First-principles data

Task: estimate the HISS+SOC result for a two-dimensional (2D) nanosheet of uranyl difluoride (UO2F2) (space group R-3m) (2-layer-thick film).
Answer: calculated direct band gap 5.987 eV

Task: estimate the WC result for MgZnHg4Se6 (space group Cm).
Answer: calculated band gap E_g 0.00 eV

Q: What does r2SCAN give for Ca5Ge3O11 (space group P-1)?
A: The heat of formation is -2.72 eV/atom.

Task: estimate the PBEsol+DMFT result for the (010) surface plane of iron(II) pyrophosphate (Fe2P2O7) (space group C2/m) (film 4.0 angstroms in thickness).
Answer: largest long-lived d-shell local moment in the paramagnetic state 3.860 μ_B and max. instantaneous d moment 3.879 μ_B

Task: estimate the AM05 result for CaMgIn (space group Pnma) (remark: doubtful: it includes the strain energy of another functional's geometry).
Answer: heat of formation -0.33 eV/atom

Q: What does rVV10 give for a neutral Ti_i center in Ti4P3 (space group I-43d) (supercell size: 28 atoms)?
A: The density of states within about 0.4 eV of the Fermi energy is 0.705 states/eV per atom.

Task: estimate the optPBE-vdW result for a Cu_Ni center in UNi4Zn (space group F-43m) (substitution level 1/16).
Answer: substitutional energy 0.56 eV

Task: estimate the r2SCAN result for Zn5S3Se2(100) surface (space group Imm2) (film 7.7 angstroms in thickness).
Answer: calculated direct band gap 2.767 eV

Task: estimate the optB88-vdW result for ScHf5C6(010) surface (space group C2/m) (film 4.9 angstroms in thickness) (remark: doubtful: it includes the strain energy of another functional's geometry).
Answer: E_surf 3.95 J/m2

Task: estimate the vdW-DF-C09 result for a neutral Va_Sr center in Sr2Au3AgGa4 (space group P-4m2) (supercell size: 30 atoms, reference: pure elements) (remark: doubtful: it includes the strain energy of another functional's geometry).
Answer: ΔE_f 4.04 eV

Q: What does LDA give for B2 PtAl (space group Pm-3m)?
A: The V/N is 14.0 Å³ per atom.

Q: What does TM give for NiCu2Sn4(010) surface (space group C2/m) (film 10.3 angstroms in thickness)?
A: The work function φ is 4.42 eV.